First-principles data

Crystal  Space group  System  Functional  Remark  Result
HfSSe  P3m1  sheet, 4 layers  PBE+D3(BJ)  -  mean NN distance 2.585 Å; z_max − z_min of the atomic positions 20.86 Å; mean interlayer distance 5.936 Å
(001) rock-salt ClLi surface  Fm-3m  film 10.3 angstroms in thickness  GGA-PBE  doubtful  mean NN distance 2.501 Å
(110) CuPtZr2 surface  P4/mmm  film 7.0 angstroms in thickness  GGA-PBEsol  -  mean NN distance 2.765 Å; geometric slab thickness excluding atomic radii 4.631 Å; minimum distance between any two atoms 2.704 Å
Li  -  film with its surfaces parallel to the (11-20) planes, ≈8 Å thick, Li → Ag substitution at the outermost Li sites  GGA-PBEsol  -  mean NN distance 2.633 Å; z_max − z_min of the atomic positions 5.251 Å; separation between a replacement atom and the closest atom in the rest of the thin film 2.625 Å
(100) Al2BaTe4 surface  I422  film 8.5 angstroms in thickness  GGA-PBEsol  -  mean NN distance 2.754 Å; geometric slab thickness excluding atomic radii 7.228 Å; minimum distance between any two atoms 2.621 Å
Ti2GeSi3  P2/c  (001) surface, 8.6 Å film  GGA-PBEsol  -  mean NN distance 2.519 Å; geometric slab thickness excluding atomic radii 6.728 Å; minimum distance between any two atoms 2.437 Å
TlAlPAs  P3m1  (11-20) surface, 6.2 Å film  GGA-PBEsol  -  mean NN distance 2.429 Å; geometric slab thickness excluding atomic radii 4.649 Å; minimum distance between any two atoms 2.321 Å
CdHg2Te3  Imm2  (010) surface, 13.8 Å film  GGA-PBEsol  -  mean NN distance 2.776 Å; geometric slab thickness excluding atomic radii 11.92 Å; minimum distance between any two atoms 2.763 Å
Ti2CN  R-3m  (11-20) surface, 7.6 Å film  GGA-PBE  -  mean NN distance 2.060 Å; geometric slab thickness excluding atomic radii 6.118 Å; minimum distance between any two atoms 1.998 Å
(001) HfN2Nb surface  Pmmn  film 5.3 angstroms in thickness  GGA-PBEsol  -  mean NN distance 2.144 Å; geometric slab thickness excluding atomic radii 3.898 Å; minimum distance between any two atoms 2.135 Å
(11-20) Al2Si2Sr surface  P-3m1  film 8.4 angstroms in thickness  GGA-PBEsol  -  mean NN distance 2.601 Å; geometric slab thickness excluding atomic radii 6.532 Å; minimum distance between any two atoms 2.438 Å
(110) Mo3W surface  Cmme  film 7.8 angstroms in thickness  GGA-PBE  -  mean NN distance 2.583 Å; geometric slab thickness excluding atomic radii 6.130 Å; minimum distance between any two atoms 2.539 Å
(110) B2 AlRu surface  -  film 10.6 angstroms in thickness  GGA-PBE  -  mean NN distance 2.588 Å; geometric slab thickness excluding atomic radii 8.449 Å; minimum distance between any two atoms 2.583 Å
(010) monoclinic ClKO3 surface  -  film 11.2 angstroms in thickness  r²SCAN  -  mean NN distance 1.735 Å; geometric slab thickness excluding atomic radii 10.57 Å; minimum distance between any two atoms 1.477 Å
TiVO4  P-421m  (100) surface, 6.8 Å film  GGA-PBEsol  -  mean NN distance 1.823 Å; geometric slab thickness excluding atomic radii 6.464 Å; minimum distance between any two atoms 1.746 Å
(001) B20 RuSi surface  -  film 7.1 angstroms in thickness  GGA-PBE  -  mean NN distance 2.425 Å; geometric slab thickness excluding atomic radii 5.466 Å; minimum distance between any two atoms 2.411 Å